First-principles data

cubic NbN (Fm-3m) by TPSS → calculated band gap 0.00 eV; vs measured: band gap = 0 eV (δ, cubic, a metal, no gap)
rhombohedral Ga2Al3PSb4 (R3m), (0001) in-plane biaxial strain of +1% by GGA-PBEsol → calculated band gap 0.00 eV